DFT results

SnRbCl2I (P-1, triclinic), (1 1 0) surface plane, 13.8 Å slab by DFT-PBEsol => electron affinity 3.3 eV
AgRb2Cl7 (C2/m, monoclinic), (1 0 0) surface plane, 10.0 Å slab by DFT (r2SCAN) => electron affinity 5.4 eV